Si(111), with one H on each top Si atom, etch step (*Si)Si(OH)3 + HCl(g) → *SiH + SiCl(OH)3(g) (HCl breaking the last Si-Si back bond), 1.15 nm² cell / RPBE//r2SCAN+rVV10 (remark: r2SCAN+rVV10 missed its lab check on barriers) / activation energy E_a with respect to the adsorbed reactant state: 1.50 eV / barrier height relative to the separated reactants: 1.43 eV / activation energy of the reverse reaction starting from the adsorbed products: 2.34 eV
amorphous SiO2 with 4.1 OH per nm², reaction O-SiMe(OMe)2* + H2O → O-SiMe(OH)(OMe)* + MeOH (co-reactant's ligand exchange; following O-H* + SiMe(OMe)3 → O-SiMe(OMe)2* + MeOH; the grafted Si is bonded to one O of the surface), 1.45 nm² cell / rev-vdW-DF2//r2SCAN+rVV10 (remark: r2SCAN+rVV10 missed its lab check on barriers; one patch of a glass that a learned potential made) / energy barrier measured from the adsorbed state: 1.11 eV / transition state energy with respect to the isolated reactants: 0.63 eV / reverse reaction barrier relative to the adsorbed product state: 0.80 eV
pristine Mo(110), reaction HCOOH → CHO2* + H* (by C-H scission), cell footprint 1.12 nm² / r2SCAN+rVV10 (remark: this method missed its lab check on barriers) / reaction barrier from the adsorbed state: 0.40 eV / TS energy relative to separated reactants: -1.53 eV
model native oxide of Mo: a-MoO3, 4.1 OH nm⁻², reaction C3H9OSi* + H2 → C3H10OSi + H* at a full inhibitor layer of (dimethylamino)trimethylsilane (bound by SiMe3(NMe2) + H* → SiC3H9* + C2H7N; 2.7 per nm²), cell footprint 1.46 nm² / rev-vdW-DF2//r2SCAN+rVV10 (remark: r2SCAN+rVV10 missed its lab check on layers' densities and losses; a higher saddle may lie on the way; one patch of a glass that a learned potential made) / reaction barrier from the adsorbed state: 1.24 eV / TS energy relative to separated reactants: 1.26 eV